Calculated properties

According to r²SCAN0, tetragonal Y$_{2}$Ge$_{2}$O$_{7}$ has a calculated band gap of 7.16 eV.